Simulation summary

[rVV10] HgI2 (space group I41/amd), sheet, 2 layers: E_vac − E_CBM = 4.96 eV
[hybrid DFT (HSE06)] (110)-oriented As2 B1 K3 surface (space group No. 15), 6.3 Å film: surface energy = 0.22 J/m^2
[DFT (r2SCAN)] montroydite (HgO) (space group No. 62), As at the Hg position (As_{Hg}), 1 in 16 (remark: doubtful: it includes the strain energy of another functional's geometry): energy of substitution = -0.20 eV
[SevenNet-0 (machine-learned potential)] ordered IrNiCuAl0.5Ga2.5 (space group No. 107) (remark: doubtful: it relaxed to a cell whose proportions differ from the given one's by over 8%): formation energy per atom = -0.33 eV/atom